Computed values

We ran r²SCAN on ordered W0.5Mo0.5Se2 (space group Pmma) and found that its average electron effective mass is 0.63 mₑ.
When a 2D form of PtSTe is calculated with GLLB-SC, the average electron effective mass is 0.96 mₑ.
When MgGe2O5 (space group Cmcm) is calculated with PBE+D3(BJ), the average electron effective mass is 0.29 mₑ.
When a 2D form of HfZr2Se6 (space group R-3) (1 ML) is calculated with GGA-PBE, the average electron effective mass is 0.36 mₑ.
We ran GGA-PBEsol on Sn4P4I3Br (space group Cm) and found that its average electron effective mass is 0.44 mₑ.
We ran LDA (VWN) on Mg3ZnS2O2 (space group Cmmm) and found that its average electron effective mass is 0.36 mₑ.
When a sheet of SnHgSe2 (space group Cm) (3 layers) is calculated with PBE+D3(BJ), the average electron effective mass is 0.25 mₑ.
When ordered SnS0.5Se1.5 (space group P21/m) is calculated with PBE+D3(BJ), the average electron effective mass is 0.30 mₑ.
When BaSr4Ta2Nb2O15 (space group P3m1) is calculated with GGA-PBEsol, the average electron effective mass is 0.77 mₑ.
We ran LDA (VWN) on a 2D form of platinum disulphide (PtS2) (space group P-3m1) (number of layers: 5) (remark: doubtful: the gap is so narrow that the bands may be inverted) and found that its average electron effective mass is 0.35 mₑ.
We ran LDA on MgCd4STe4 (space group Cm) and found that its average electron effective mass is 0.08 mₑ.
We ran LDA on a 2D form of alpha-dibismuth triselenide (number of layers: 2) and found that its average electron effective mass is 0.09 mₑ.
We ran GGA-PBEsol on TiSiN2O (space group Cc) (remark: doubtful) and found that its average electron effective mass is 3.80 mₑ.
We ran GGA-PBEsol on ordered CdAs1.5P0.5 (space group C2) and found that its average electron effective mass is 0.23 mₑ.
When NaBaPbReO6 (space group F-43m) is calculated with WC, the average electron effective mass is 0.84 mₑ.
When a 2D form of ordered GaTe0.5Se0.5 (space group P63mc) (number of layers: 4) is calculated with LDA (remark: doubtful: the gap is so narrow that the bands may be inverted), the average electron effective mass is 0.14 mₑ.
When Sc3BiO4Se2 (space group Amm2) is calculated with GGA-PBEsol, the average electron effective mass is 0.80 mₑ.
We ran GGA-PBE on yttrium orthoniobate (YNbO4) (space group P2/c) and found that its average electron effective mass is 1.91 mₑ.
We ran GGA-PBEsol on B12P6As3BiSb2 (space group Pm) and found that its average electron effective mass is 0.27 mₑ.
When GaAlPSb (space group R3m) is calculated with PBEsol+D3(BJ) (remark: doubtful: the gap is so narrow that the bands may be inverted), the average electron effective mass is 0.14 mₑ.
When scandium orthoniobate (ScNbO4) (space group Pc) is calculated with GGA-PBEsol, the average electron effective mass is 1.61 mₑ.
We ran GGA-PBEsol on lithium bismuthate (LiBiO3) (space group R-3) and found that its average electron effective mass is 0.36 mₑ.
We ran r2SCAN+D3(BJ) on CdI2-type magnesium diiodide and found that its average electron effective mass is 0.48 mₑ.
We ran r2SCAN+D3(BJ) on a 2D form of ordered HfS0.5Se1.5 (space group Pm) (number of layers: 3) and found that its average electron effective mass is 0.39 mₑ.
When YInSi2O7 (space group C2) is calculated with GGA-PBE, the average electron effective mass is 0.47 mₑ.
When YScInN3 (space group P3m1) is calculated with GGA-PBE, the average electron effective mass is 0.48 mₑ.
When Ga2Al2Sb3As (space group Fmm2) is calculated with PBEsol+D3(BJ) (remark: doubtful: the gap is so narrow that the bands may be inverted), the average electron effective mass is 0.11 mₑ.
We ran LDA on a 2D form of gallium monotelluride (GaTe) (space group R3m) (number of layers: 3) and found that its average electron effective mass is 0.25 mₑ.
When Cs2AgInCl2F4 (space group I4/mmm) is calculated with GGA-PBEsol, the average electron effective mass is 0.45 mₑ.
We ran GGA-PBE on AlIn3BP5 (space group Cm) and found that its average electron effective mass is 0.32 mₑ.
We ran RPBE on BaSrZr2O6 (space group Fm-3m) and found that its average electron effective mass is 0.52 mₑ.
When a 2D form of ordered MoS1.5Se0.5 (space group P21/m) (1 ML) is calculated with r2SCAN+D3(BJ), the average electron effective mass is 0.46 mₑ.